Computed values

Q: What does r²SCAN+rVV10 give for InSe in C2/m, monoclinic?
A: The bulk elastic modulus is 13 GPa.
Experimentally, InSe (γ, R3m) has a bulk modulus of 24 GPa (single crystal, single-crystal XRD).

Task: estimate the r²SCAN+U result for AgCo(SeO$_3$)$_2$ in P2$_1$/c, monoclinic.
Answer: magnetic moment per atom 0.20 Bohr magnetons per atom